crystal	space group	case	theory	remark	surface energy [J/m2]	experiment
NbNiCuAl (110)	F4̄3m, no. 216	film thickness 10.6 Å	SevenNet-0 (machine-learned potential)	-	1.3	-
Rb3LuF6	C2/m	(010) surface, 6.6 Å film	PET-MAD-S 1.6 (machine-learned potential)	-	0.3	-
BaPt₂Al₂ (100)	I4/mmm, no. 139	film thickness 8.5 Å	WC	doubtful: it includes the strain energy of another functional's geometry	1.2	-
Ti₄GeSi (101)	P4/mcc, no. 124	film thickness 5.8 Å	HSE06 hybrid DFT	doubtful: it includes the strain energy of another functional's geometry	2.2	-
CsAuSe2S	C2/c	(001) surface, 3.5 Å film	DFT (PBEsol)	-	0.1	-
CaPdAuGa₂ (100)	P4/nmm, no. 129	film thickness 6.3 Å	DFT (PBEsol)	-	1.1	-
RhPt₃ (112̄0)	R3̄m, no. 166	film thickness 12.4 Å	BEEF-vdW	doubtful: it includes the strain energy of another functional's geometry	2.0	-
low cristobalite (SiO₂)	-	(001) face, film thickness 7.0 Å	r2SCAN meta-GGA	-	2.2	SiO2 (phase not stated): mean surface energy 0.3 J/m²
CsLiMgS₂ (100)	I4̄m2, no. 119	film thickness 6.2 Å	DFT (PBEsol)	-	0.7	-
LaAuZnAs2	P3m1	(11-20) surface, 8.6 Å film	HSE06 hybrid DFT	doubtful: it includes the strain energy of another functional's geometry	0.7	-
Cs₂Sb (100)	Pnma, no. 62	film thickness 16.0 Å	r2SCAN meta-GGA	-	0.2	-
TaNb₂W₃ (101)	P4/mmm, no. 123	film thickness 12.2 Å	HSE06 hybrid DFT	doubtful: it includes the strain energy of another functional's geometry	3.5	-